{"formula": "MgSn2Cl6", "sg": "C2/m", "xc": "vdW-DF2", "orientationally averaged effective hole mass (harmonic average) [m₀]": 1.711}
{"formula": "LiLa2NbO6", "sg": "P21/c", "case": "+1% uniaxial strain along [001]", "xc": "DFT (r2SCAN)", "remark": "doubtful: two programs disagree under PBEsol", "orientationally averaged effective hole mass (harmonic average) [m₀]": 2.671}
{"formula": "Bi2Si2O7", "sg": "C2/m", "case": "+1% biaxial strain in the (001) plane", "xc": "DFT (PBEsol)", "orientationally averaged effective hole mass (harmonic average) [m₀]": 0.891, "E(ε) − E(0) [meV/atom]": 1.152, "average in-plane stress (tensile positive) [GPa]": 1.492}
{"formula": "tetragonal Cu2 Mg1 Te4 Ti1", "sg": "I-4", "xc": "hybrid DFT (HSE06)", "remark": "doubtful", "orientationally averaged effective hole mass (harmonic average) [m₀]": 0.830}
{"formula": "rhombohedral Pb7 Se5 Te2", "sg": "R3m", "xc": "DFT (r2SCAN)", "orientationally averaged effective hole mass (harmonic average) [m₀]": 0.580}
{"formula": "monoclinic Ag1 Ga2 I1 S3", "sg": "Cm", "xc": "AK13", "remark": "doubtful", "orientationally averaged effective hole mass (harmonic average) [m₀]": 1.723}
{"formula": "monoclinic Cd1 Hg1 Mg4 Se8 Sn2", "sg": "Pm", "case": "same cell size and shape as Mg4CdHgZn2Se8", "xc": "DFT (r2SCAN)", "remark": "doubtful: a control may not isolate what it is meant to, or may not be quite as described", "orientationally averaged effective hole mass (harmonic average) [m₀]": 0.194}
{"formula": "orthorhombic Re1 Ta1 Te4", "sg": "Pmma", "xc": "DFT (LDA)", "orientationally averaged effective hole mass (harmonic average) [m₀]": 1.181, "E − E(Pmmn ordering) [meV/atom]": 3.814}
{"formula": "cubic F6 Sn1 Ti1", "sg": "Fm-3m", "xc": "MGGAC", "orientationally averaged effective hole mass (harmonic average) [m₀]": 0.695, "median energy of optical transitions [eV]": 6.469}
{"formula": "monoclinic Hf1 S3", "sg": "P21/m", "case": "+3% strain applied along the [100] axis", "xc": "r²SCAN+D3(BJ)", "orientationally averaged effective hole mass (harmonic average) [m₀]": 0.795, "E(ε) − E(0) [meV/atom]": 5.607, "applied uniaxial stress (σ > 0 for tension) [GPa]": 2.913}
{"formula": "triclinic Al1 Ga1 In2 Se6", "sg": "P1", "case": "+1.5% strain applied along the [001] axis", "xc": "BEEF-vdW", "remark": "doubtful", "orientationally averaged effective hole mass (harmonic average) [m₀]": 0.439}
{"formula": "trigonal Se2 Si1", "sg": "P-3m1", "case": "+2.25% (0001) biaxial strain", "xc": "rVV10", "remark": "doubtful: the gap is so narrow that the bands may be inverted", "orientationally averaged effective hole mass (harmonic average) [m₀]": 0.614}
{"formula": "orthorhombic C6H11AuCl2S3", "sg": "P212121", "case": "+1% strain applied along the [001] axis", "xc": "r²SCAN+D3(BJ)-ATM", "orientationally averaged effective hole mass (harmonic average) [m₀]": 4.926}
{"formula": "orthorhombic Pb4 S1 Se1 Te2", "sg": "Imm2", "xc": "DFT (r2SCAN)", "orientationally averaged effective hole mass (harmonic average) [m₀]": 0.247, "E − E(P4/mmm ordering) [meV/atom]": -16.58}
{"formula": "orthorhombic Mg1 O3 Sn2", "sg": "Pmn21", "xc": "DFT (r2SCAN)", "orientationally averaged effective hole mass (harmonic average) [m₀]": 0.557, "median energy of optical transitions [eV]": 4.331}
{"formula": "monoclinic Pb6 S1 Te5", "sg": "C2/m", "case": "+1% (010) biaxial strain", "xc": "DFT (r2SCAN)", "remark": "doubtful", "orientationally averaged effective hole mass (harmonic average) [m₀]": 0.166}
{"formula": "C8H9BrN2O3", "sg": "P-1", "xc": "HSE06+D3", "remark": "doubtful", "orientationally averaged effective hole mass (harmonic average) [m₀]": 7.854}
{"formula": "triclinic CH7Ga3O", "sg": "P-1", "case": "-3.6% (010) biaxial strain", "xc": "rVV10", "orientationally averaged effective hole mass (harmonic average) [m₀]": 1.003, "E(ε) − E(0) [meV/atom]": 1.248, "average in-plane stress (tensile positive) [GPa]": -0.269}
{"formula": "elpasolite Cs2NaYBr6", "xc": "rSCAN", "remark": "doubtful", "orientationally averaged effective hole mass (harmonic average) [m₀]": 1.390}
{"formula": "orthorhombic Be2 Cu1 Sc1 Te4", "sg": "Aem2", "xc": "DFT (PBEsol)", "remark": "doubtful", "orientationally averaged effective hole mass (harmonic average) [m₀]": 0.891}
{"formula": "triclinic C10H4N2S2", "sg": "P-1", "xc": "r²SCAN+D3(BJ)", "orientationally averaged effective hole mass (harmonic average) [m₀]": 1.798}
{"formula": "tetragonal Ba3 Ga2 O6", "sg": "I4/mmm", "xc": "WC", "orientationally averaged effective hole mass (harmonic average) [m₀]": 1.121}
{"formula": "trigonal Ac2 Cl2 Si1", "sg": "P-3m1", "xc": "rev-vdW-DF2", "remark": "doubtful", "orientationally averaged effective hole mass (harmonic average) [m₀]": 0.994}
{"formula": "C14H16Cl2N2O6", "sg": "P-1", "case": "at 2 GPa", "xc": "r²SCAN+D3(BJ)-ATM", "remark": "doubtful", "orientationally averaged effective hole mass (harmonic average) [m₀]": 4.147}